Computed values

At the rev-vdW-DF2 level, Cu(hfac)(vtms) adsorbed on Al-terminated θ-CuAl2(001) precovered with 1.6 CH3CH(CH2)CH3 per nm² (1.83 nm² cell, hfac: hexafluoroacetylacetonate, vtms: vinyltrimethylsilane, SiC5H12) (remark: the layer has a lower arrangement that the search missed) shows an intramolecular Cu–O bond length of the adsorbed species of 2.08 angstrom, a maximum O-C bond length within the adsorbate of 1.42 angstrom and a maximum C-F bond length within the adsorbate of 1.37 angstrom.